First-principles data

With DD-RSH-CAM, we obtain for a substitutional gadolinium impurity at the germanium site in zincblende GeSi (remark: not converged with the cell's size; a charge may not be stable; this method missed its lab check on levels) an emission linewidth at 300 K for electron capture by the 0 charge state of 0.27 eV.
With LDA + Kubo-Greenwood on PBEsol geometries, we obtain for random substitution of rhodium by silicon in elemental rhodium (Rh) [Fm-3m] (concentration of 12.0 per 100 host sites, no thermal vibrations, isotropic average) (remark: not checked against measurements) a residual (zero-temperature) resistivity of 44.3 uOhm cm and a residual resistivity per unit defect concentration of 3.7 μΩ cm per % of sites.
Calculations on gaseous MoO2(OEt)⁻ (singlet, anion of: ethoxodioxomolybdenum) with ωB97M-V//ωB97X-D3(BJ) yield a singlet–triplet splitting ΔE_ST (triplet minus singlet, no ZPE) of 0.28 eV.
Calculations on the reaction Cu(cyclo[CCH2CH2CHCHCH2CH2CH])(hfac)* → Cu(hfac)* + cyclo[CCH2CH2CHCHCH2CH2CH]* on Al-terminated θ-CuAl2(001) (hfac: hexafluoroacetylacetonate) with harmonic transition-state theory on r2SCAN+rVV10//rev-vdW-DF2 (remark: the same calculation in rev-vdW-DF2 missed its lab check on barriers; the surface itself rearranges; the saddle has no imaginary mode on a rigid slab) yield a log10 k_fwd (s⁻¹) at 200 °C of -0.1, a log10 k_fwd (s⁻¹) at 300 °C of 2.1 and a log10 k_fwd (s⁻¹) at 400 °C of 3.7.
With ωB97X-D3(BJ), we obtain for the transition state of the gas-phase ligand exchange Ni(CH2CHCH2)Cp + AlH3 → NiH(CH2CHCH2) + AlH2Cp (step 1 of 2 on the singlet surface) a modulus of the imaginary frequency ω‡ of 226 cm^-1, a length of the additional Ni-Al bond between the two reactants of 2.80 angstrom, a MBO of the extra Ni–Al bond between the two reactants of 0.16 and a Hirshfeld fragment charge (first reactant) of 0.26 e.
Calculations on *SiH3Br → *SiH2Br + *H on NbSi2(10-12) (Si-terminated) with rev-vdW-DF2 (remark: it probably has a faster way to split) yield a breaking Si-H bond distance at the TS of 1.89 angstrom, an imaginary frequency of the transition state (magnitude, rigid slab) of 263 cm^-1 and a Q_ads^TS (Bader, net) of -0.64 e.
With transition-state theory on optB88-vdW//r2SCAN+rVV10, we obtain for tetrakis(dimethylamido)hafnium adsorbed on a full inhibitor layer of benzenethiol (bound by PhSH → C6H5* + S* + ½ H2; 2.0 per nm²), less one molecule per cell, on bare tungsten(110) (1.48 nm² slab cell, gas phase at 10 Pa) (remark: not checked against measurements; with estimated vibrations) a log10 of the equilibrium fractional coverage by the intact molecule at 250 °C, ignoring reactions of -5.2.
Calculations on the gas-phase reaction Al(NHMe)3 → Al(NHMe)2 + NHMe with ωB97M-V//PBE0-D3(BJ) (remark: not checked against measurements) yield a bond-breaking enthalpy at 298 K of 421.0 kJ mol⁻¹, a reaction Gibbs free energy at 298 K and 1 bar of 367 kJ mol⁻¹, a reaction Gibbs free energy at 500 K and 1 bar of 329 kJ mol⁻¹ and a reaction Gibbs free energy at 700 K and 1 bar of 292 kJ mol⁻¹.
With RPBE on rescaled rev-vdW-DF2 geometries, we obtain for the Al-terminated Al3Ti(110) surface with one Al atom at 4.0 Å depth replaced by Br (remark: the same calculation in rev-vdW-DF2 missed its lab check on pure metals) a substitution energy ΔE_sub (Br source: HBr gas minus 0.5 H2, Al sink: solid Al) of 2.40 eV.
With ωB97X-D3(BJ), we obtain for gaseous RuCl2(CO) (name: carbonyldichlororuthenium) a ZPE correction of 0.289 eV, a harmonic wavenumber of the lowest-frequency vibration of 56 cm^-1 and a highest ν_harm of 2170 cm^-1.
With DFT-HSE06, we obtain for P42/nmc-phase ZrO2 with 12.5% Gd and 6.25% Ge cation substitution, compensated by vacancies on 3.12% of the O sites (0 GPa, Zr26Gd4Ge2O62 quasirandom supercell, single configuration) (remark: the same calculation in r2SCAN+rVV10 missed its lab check; the tetragonal cell is distorted, and is tetragonal only on average) a tr(ε^S)/3 (static, relative) of 32.2, a smallest principal component of the clamped static dielectric tensor of 27.4, an intermediate principal value of the clamped static dielectric tensor of 30.1 and a highest principal static relative permittivity at constant strain of 39.0.
Calculations on a substitutional arsenic impurity at the gallium site in β-gallium sesquioxide [C2/m] (octahedral Ga position, charge q = 0, defect density 1e20 cm⁻³) with HSE06 (partly with r2SCAN force constants) + T-matrix and Boltzmann transport (remark: the same calculation in r2SCAN missed its lab check; the longest shear waves are probably too slow) yield an average defect scattering rate of 1 THz phonons from mass contrast alone of 0.00045 ns⁻¹.
With r2SCAN+rVV10, we obtain for a substitutional titanium impurity at the cadmium site in greenockite (cadmium monosulfide) a nearest-neighbor Ti-S distance (charge state 0) of 2.45 angstrom and a distance of the Ti atom from the lattice site, charge 0 of 0.03 angstrom.
With ωB97M-V/SMD//B3LYP-D4, we obtain for the fourth transition state in the aqueous cleavage of the Ge-O bond of Ge(OH)2F-OGe(OH)3 (a cluster model of GeO2) by F⁻ (3 further explicit waters, etchant at 1 mol/L, associative path; at this point: Ge-O breaks) a Ge-O Wiberg bond order (bond to the leaving group) of 0.08, an IAO partial charge of the central Ge of 1.78 e and an IAO partial charge of the leaving oxygen atom of -0.86 e.
Calculations on an In atom (neighbours O at 2.08, 2.15, 2.18, 2.20, 2.26 and 2.31 Å; nearest metal Zn at 3.03 Å; 4.94 Å from the defect) at an O vacancy (charge +1; the missing O was bonded to 4 In; nearest metals In at 2.0 Å, In at 2.3 Å, In at 2.4 Å, In at 2.8 Å and Zn at 3.7 Å) in amorphous indium-zinc oxide (2:1 In:Zn) with HSE06 on r2SCAN geometries (remark: a learned potential made the glass; the structure isn't a minimum in HSE06; it may ionize in a larger cell; this form is never the stable one in HSE06) yield a s-projected atomic spin population (PAW sphere) of 0.002 electrons, a p spin population ρ_p inside the atom's PAW sphere of 0.000 electrons and a local d spin magnetization in the PAW sphere of 0.000 electrons.
Calculations on Cr on Zn's site in ZnInGaO4 [R3m] (ordered model, charge +2, 2 unpaired electrons, no free-carrier scattering, 1e20 defects/cm³, averaged over directions) with PBEsol (partly with r2SCAN force constants) + T-matrix and Boltzmann transport (remark: the same calculation in r2SCAN missed its lab check on dopants that give free carriers; the defect's scattering is probably a little low; leaves out scattering by the defect's spin or reorientation; the real, disordered material conducts heat much less well) yield a phononic thermal conductivity k_ph at 200 K of 32.0 W/m-K, a phononic thermal conductivity k_ph at 400 K of 14.3 W/m-K and a phononic thermal conductivity k_ph at 600 K of 9.24 W/m-K.
Calculations on an O atom (bonded to 1 In and 2 Ga; 3.84 Å from the defect) at interstitial H (charge -1; as H on metal; nearest metals In at 1.8 Å, In at 2.0 Å, Ga at 2.8 Å, In at 3.1 Å and Zn at 3.2 Å) in amorphous mixed oxide of indium, gallium and zinc in the atomic proportions 2:2:1 with DFT-r2SCAN (remark: such values missed their lab check; a learned potential made the glass; usually not the lowest form at this charge) yield a C_Q(¹⁷O) of 4.99 MHz and an EFG asymmetry parameter η of 0.26.
With r2SCAN molecular dynamics, we obtain for one impact of a neutral 25 eV Ar atom on rearranged form of amorphous Si3N4 with F and NH (incident along the normal, on a line that passes 0.33 Å from H 1.0 Å below the top and 0.78 Å from N 1.8 Å below the top, slab at 0 K, depths below the host's highest atom, negative above it) (remark: the total energy wasn't well conserved; one trajectory, not a mean; a learned potential made the glass) an instantaneous projectile kinetic energy (t = 1.2 fs) of 25.04 eV, an instantaneous projectile kinetic energy (t = 7.1 fs) of 24.96 eV, an instantaneous projectile kinetic energy (t = 13 fs) of 23.89 eV, an instantaneous projectile kinetic energy (t = 19.1 fs) of 18.77 eV, an instantaneous projectile kinetic energy (t = 23.4 fs) of 13.32 eV and an instantaneous projectile kinetic energy (t = 26.9 fs) of 9.79 eV.
With HSE06 on r2SCAN geometries, we obtain for an ordered alloy with Mg substituting for 1 of 8 Al atoms in aluminium nitride (AlN) [P63mc] (wurtzite, charge-neutral Al7MgN8 supercell, space group P3m1, (10-10)[-12-10] shear, other stress components relaxed) (remark: not checked against measurements; earlier instabilities weren't tested) a theoretical shear strength estimated at the r2SCAN peak-stress strain of 14.5 GPa.
With DFT-PBEsol, we obtain for perovskite SrTiO3:Ba (4 Ba_Sr per 8 f.u.) (one quasi-random cell, stress-free, space group Cc, pseudocubic axes a ≤ b ≤ c, single domain at 0 K and fixed strain) (remark: the same calculation in r2SCAN+rVV10 missed its lab check; functionals disagree over twofold along one direction; the cell is polar, so this may be a frozen ferroelectric's response; omits the quantum motion that keeps real SrTiO3 non-polar) an isotropic average of the static dielectric tensor of 116, a static relative permittivity along the a axis of 127, an ε_b(0) of 127 and a static dielectric constant along c of 93.7.
With transition-state theory on ωB97M-V//r2SCAN+rVV10, we obtain for the reaction O-H* + Ir(acac)3 → O-Ir(acac)2* + Hacac (Ir(acac)3 = tris(acetylacetonato)iridium) at a full inhibitor layer of (dimethylamino)trimethylsilane (bound by SiMe3(NMe2) + H* → SiC3H9* + C2H7N; 0.7 per nm²) on methylated amorphous SiO2 (a model of SiOCH), with 2.8 Si-CH3 and 1.4 OH per nm² (1.45 nm² cell, gas at 10 Pa) (remark: not checked against measurements; crowded by its periodic images; one patch of a glass that a learned potential made; the slab may have a lower form; with estimated vibrations) an Arrhenius activation energy E_a with the adsorbed state as initial state, T = 250 °C of 2.45 eV, a log10 of the surface reaction rate constant relative to the adsorbed state, k in s⁻¹, T = 250 °C of -13.1 and a log10 of the forward turnover frequency in s⁻¹ at 250 °C, neglecting the reverse reaction of -17.9.
With r2SCAN-D4//ωB97X-D3(BJ), we obtain for the gas-phase ion-pair formation e⁻ + AlMe2(OH2) → AlMe2⁻ + H2O⁺ + e⁻ (remark: not checked against measurements) a thermochemical onset at 0 K of 12.20 eV.
With ωB97M-V//ωB97X-D3(BJ), we obtain for gaseous GaHI⁻ (anion of: hydridoiodogallium) a ground-state spin multiplicity (2S + 1) of 1.
With r2SCAN+rVV10, we obtain for N2H4 adsorbed on Cl-terminated Si(100)-(2×1) with one Cl per dimer atom (0.85 intact molecules per nm²) a net charge of the adsorbed species by Bader partitioning of 0.04 e and a vacuum level shift upon adsorption of -0.42 eV.